First-principles data

At the r2SCAN+D3(BJ) level, TiAsSe4 (space group P2/m) shows an electronic DOS in a window of about ±0.4 eV centered on the Fermi energy of 0.391 states/eV per atom.
According to vdW-DF2, Ni substituting for Cu in PtAgCu2 (space group I4/mmm) (1 in 16) has an electronic DOS in a window of about ±0.4 eV centered on the Fermi energy of 0.375 states/eV per atom.
At the optB88-vdW level, tin replacing niobium in ScNbAs (space group P4/nmm) (substituted fraction x = 1/8) shows an electronic DOS in a window of about ±0.4 eV centered on the Fermi energy of 0.660 states/eV per atom.
At the HSE12s level, Ru$_2$CuAl$_3$ (space group P4/nmm) shows an electronic DOS in a window of about ±0.4 eV centered on the Fermi energy of 0.230 states/eV per atom.
According to BEEF-vdW, tin replacing aluminum (5-fold site) in Ca$_2$Pt$_4$Al$_3$Si (space group P-4m2) (substituted fraction x = 1/12) has an electronic DOS in a window of about ±0.4 eV centered on the Fermi energy of 0.488 states/eV per atom.
According to HSE06, a neutral interstitial carbon atom in Ca$_3$Pt$_3$Cu (space group Cmcm) (periodic cell with 42 atoms) has an electronic DOS in a window of about ±0.4 eV centered on the Fermi energy of 0.306 states/eV per atom.
At the LDA level, the neutral platinum self-interstitial in BaPtAl$_6$ (space group P4/mmm) (periodic cell with 32 atoms) shows an electronic DOS in a window of about ±0.4 eV centered on the Fermi energy of 0.304 states/eV per atom.
According to PBEsol, a neutral vacancy on the selenium sublattice in Ni$_3$InSnSe$_2$ (space group R-3m) (periodic cell with 28 atoms) has an electronic DOS in a window of about ±0.4 eV centered on the Fermi energy of 0.578 states/eV per atom.